DFT results

We ran r²SCAN on L12 TiPt$_3$ and found that its lattice constant a is 3.921 Å, its density is 17.44 g/cm³, its mean distance to the nearest neighbour is 2.772 Å and its shortest distance between two atoms is 2.772 Å. As measured, it has a = 3.898 Å (L1_2, 298 K).